Calculated properties

- zinc-blende GaAs (F-43m), interstitial C, charge 0, Cs but nearly C2v symmetry, local vibrational mode: the 2nd highest of 2: r²SCAN (remark: the ground state's spin is unsure) isotope shift of the harmonic wavenumber (¹³C in place of ¹²C at the defect's C) -25.8 cm-1